Cu$_{2}$SiO$_{4}$ (Fddd) by r2SCAN+U → V/N 10.6 A^3/atom
Cs$_{3}$CaInSn$_{3}$(102) surface (Pnma) by DFT (r2SCAN) (remark: may be polar) → γ$_{surf}$ 0.24 J/m2
NbSeO4 (Pmm2) by r2SCAN+rVV10 → V/N 16.8 A^3/atom
CaGaSb$_{2}$ (Pmc2$_{1}$) by DFT (r2SCAN) → formation energy per atom -0.61 eV/atom
SrPb3OSe3 (P4/mmm) by r2SCAN+rVV10 → B$_{0}$ 57 GPa
La$_{2}$Fe$_{3}$Si$_{4}$ (Cmcm) by DFT (r2SCAN) → highest magnetic moment on any atom 2.44 μ_B, J$_{s}$ 0.00 T, absolute value of the spin polarization at E$_{F}$ 0.00 %, energy gain of the FM state over the most stable alternative spin configuration -13 meV per magnetic atom
YNiRuIrPdZn (Cm) by DFT (r2SCAN) → V/N 15.3 A^3/atom
BiVO$_{3}$ (P2$_{1}$/c) by r2SCAN+U → volumetric mass density 8.51 g/cc, signed distance to the hull of all other phases (positive above) 57 meV/atom
Zr$_{3}$BN$_{5}$ (P4/ncc) by DFT (r2SCAN) → formation energy per atom -1.50 eV/atom
Zr5CSb3 (P63/mcm) by DFT (r2SCAN) → calculated VBM–CBM gap 0.00 eV
Y$_{2}$NiSnSe$_{6}$ (P1) by r2SCAN+rVV10 → formation energy per atom -1.25 eV/atom
Fe$_{2}$ScF$_{9}$ (P$\bar{3}$m1) by r2SCAN+U → B$_{0}$ 109 GPa
Li2MnGeO4 (Pmn21) by r2SCAN+U → rigidity modulus 41 GPa, Young's modulus of elasticity 106 GPa
La$_{2}$PdAs$_{2}$(10$\bar{1}$3) surface (P6$_{3}$/mmc) by DFT (r2SCAN) → γ$_{surf}$ 1.02 J/m2
Sr$_{2}$C (P4/mmm) by DFT (r2SCAN) → volumetric mass density 2.88 g/cc, atomization energy per atom 3.77 eV/atom, DOS at E$_{F}$ 0.684 per eV per atom
Y$_{2}$Te$_{2}$S (Pnma) by r2SCAN+rVV10 → formation energy per atom -1.87 eV/atom